Computed values

formula  system  method  remark  result
CH3O on the (111) surface of rhodium precovered with 6.0 CO species per nm²  1.01 nm² cell  rev-vdW-DF2  -  Bader net charge Q_ads -0.30 e; work function change upon adsorption, ΔΦ -0.52 eV; highest harmonic wavenumber of the adsorbate 3039 cm⁻¹
Cr(CO)6 adsorbed on bare Si(100), with buckled dimers (p(2×2))  coverage 0.85 per nm², intact  r2SCAN+rVV10  -  sum of the net atomic Bader charges over the adsorbate -1.58 e; change in vacuum level on adsorption -0.07 eV
NO adsorbed on bare Ru(0001)  coverage 0.99 per nm², intact  r2SCAN+rVV10  -  sum of the net atomic Bader charges over the adsorbate -0.70 e; adsorption-induced work function change 0.29 eV; absolute value of the Hirshfeld magnetic moment on the adsorbate 0.00 μB
(CH3)3CN* on Mo(110)  -  rev-vdW-DF2  -  Bader net charge Q_ads -0.93 e; adsorption-induced work function change at a coverage of one adsorbate per 1.12 nm² -0.55 eV; highest harmonic wavenumber of the adsorbate 3008 cm⁻¹
SO2Cl2 adsorbed on α-cristobalite SiO2(101) with 4.9 single silanols per nm²  coverage 0.61 per nm², intact  r2SCAN+rVV10  -  sum of the net atomic Bader charges over the adsorbate 0.01 e; change in vacuum level on adsorption 0.08 eV
H2 adsorbed on an amorphous Si3N4 surface carrying 4.3 NH2 and 4.3 NH groups per nm²  coverage 0.86 per nm², intact  r2SCAN+rVV10  one small patch, and a learned potential made the glass; the surface is metastable, as it has a lower form  sum of the net atomic Bader charges over the adsorbate -0.01 e; change in vacuum level on adsorption 0.06 eV
NiH(tmeda)Cl adsorbed on Al/Ni-terminated NiAl(110)  tmeda: tetramethylethylenediamine  rev-vdW-DF2  -  Bader net charge Q_ads -0.69 e; adsorption-induced work function change at a coverage of one adsorbate per 1.64 nm² -1.13 eV; highest harmonic wavenumber of the adsorbate 3055 cm⁻¹
CCHCH2CCCH2CH2CO* on Ir(211)  -  rev-vdW-DF2  -  Bader net charge Q_ads -0.85 e; adsorption-induced work function change at a coverage of one adsorbate per 1.09 nm² -1.07 eV; highest harmonic wavenumber of the adsorbate 3027 cm⁻¹